{"compound": "Ga3Al3P2As4", "space_group": "P3m1", "system": "+1.12% shear strain between [1-100] and [0001]", "method": "GLLB-SC", "hole mass (harmonic mean over directions) [m_e]": 0.241}
{"compound": "HfO2", "space_group": "C2/m", "method": "PBEsol", "remark": "doubtful", "hole mass (harmonic mean over directions) [m_e]": 4.000}
{"compound": "La₃YO₄Cl₄", "space_group": "No. 107", "method": "PBE", "remark": "doubtful", "hole mass (harmonic mean over directions) [m_e]": 1.050}
{"compound": "H-lanthanum borate", "space_group": "No. 11", "method": "mBJ", "hole mass (harmonic mean over directions) [m_e]": 1.706}
{"compound": "H₂TaNbO₆", "space_group": "No. 146", "method": "LDA", "hole mass (harmonic mean over directions) [m_e]": 1.029}
{"compound": "Pb6SeS5", "space_group": "C2/m", "system": "+1.5% biaxial strain in the (010) plane, other dimensions held", "method": "GLLB-SC", "remark": "doubtful", "hole mass (harmonic mean over directions) [m_e]": 0.198}
{"compound": "Cs₂SnBrClI₄", "space_group": "No. 107", "system": "+3% biaxial strain in the (001) plane", "method": "PBEsol", "remark": "doubtful", "hole mass (harmonic mean over directions) [m_e]": 0.806}
{"compound": "Cs₂LiGaCl₆", "space_group": "No. 166", "system": "on the lattice of Cs2LiScCl6", "method": "PBE", "remark": "doubtful", "hole mass (harmonic mean over directions) [m_e]": 2.257}
{"compound": "WMoS₂Se₂", "space_group": "No. 6", "method": "PBE+D3(BJ)", "hole mass (harmonic mean over directions) [m_e]": 0.761, "shear modulus (Hill average) [GPa]": 43.90, "Young's modulus (Hill average) [GPa]": 106.1, "Poisson's ratio (Hill average)": 0.209}
{"compound": "ordered W₀.₅Mo₀.₅O₃", "space_group": "No. 38", "system": "at 4.5 GPa", "method": "PBE", "remark": "doubtful", "hole mass (harmonic mean over directions) [m_e]": 1.600}
{"compound": "Pb₆SeTe₅", "space_group": "No. 12", "system": "+2.4% biaxial strain in the (100) plane, other dimensions held", "method": "PBE", "remark": "doubtful", "hole mass (harmonic mean over directions) [m_e]": 0.148}
{"compound": "ScBiAl2O6", "space_group": "R3", "system": "+1.6% uniaxial strain along [0001]", "method": "LDA", "hole mass (harmonic mean over directions) [m_e]": 1.774}
{"compound": "Y₄PO₄I", "space_group": "No. 12", "method": "PBEsol", "remark": "doubtful: the gap is so narrow that the bands may be inverted", "hole mass (harmonic mean over directions) [m_e]": 0.430}
{"compound": "La₂PbS₄", "space_group": "No. 122", "system": "-1.5% uniaxial strain along [110]", "method": "PBE", "hole mass (harmonic mean over directions) [m_e]": 0.995, "energy relative to the unstrained cell [meV/atom]": 0.916, "uniaxial stress, positive in tension [GPa]": -0.796}
{"compound": "InAl5Sb6", "space_group": "Pmm2", "method": "PBEsol", "hole mass (harmonic mean over directions) [m_e]": 0.166, "shear modulus (Hill average) [GPa]": 27.55, "Young's modulus (Hill average) [GPa]": 70.22, "Poisson's ratio (Hill average)": 0.275, "Vickers hardness (empirical estimate) [GPa]": 4.160}
{"compound": "AgBiO₂", "space_group": "No. 166", "system": "+1.5% biaxial strain in the (0001) plane, other dimensions held", "method": "PBE+D3(BJ)", "hole mass (harmonic mean over directions) [m_e]": 1.557, "energy relative to the unstrained cell [meV/atom]": 4.499, "mean in-plane stress, positive in tension [GPa]": 2.446}
{"compound": "ordered Ge₀.₃Si₀.₇", "space_group": "No. 160", "method": "PBEsol", "remark": "doubtful: the gap is so narrow that the bands may be inverted", "hole mass (harmonic mean over directions) [m_e]": 0.164}
{"compound": "YGaN₂", "space_group": "No. 156", "method": "PBEsol", "remark": "doubtful", "hole mass (harmonic mean over directions) [m_e]": 1.670}
{"compound": "ordered Ga₀.₅Al₁.₅O₃", "space_group": "No. 146", "system": "+2% uniaxial strain along [0001]", "method": "PBEsol", "remark": "doubtful", "hole mass (harmonic mean over directions) [m_e]": 1.838}
{"compound": "Y2CdSe4", "space_group": "Fd-3m", "method": "LDA", "hole mass (harmonic mean over directions) [m_e]": 0.289}
{"compound": "Ba2PbSn3O9", "space_group": "P4/mmm", "method": "r2SCAN", "remark": "doubtful", "hole mass (harmonic mean over directions) [m_e]": 1.606}
{"compound": "zinc-blende cadmium selenide", "system": "-1% biaxial strain in the (001) plane", "method": "PBEsol", "hole mass (harmonic mean over directions) [m_e]": 0.121, "energy relative to the unstrained cell [meV/atom]": 0.822, "mean in-plane stress, positive in tension [GPa]": -0.427, "experimental value": "unstrained CdSe (P63mc): hole mass 0.6 m_e"}
{"compound": "LiAgNb₂O₆", "space_group": "No. 146", "system": "+1.2% biaxial strain in the (0001) plane", "method": "PBE", "remark": "doubtful", "hole mass (harmonic mean over directions) [m_e]": 2.603}
{"compound": "SrSnS₃", "space_group": "No. 186", "method": "PBE", "remark": "doubtful: the gap is so narrow that the bands may be inverted", "hole mass (harmonic mean over directions) [m_e]": 0.713}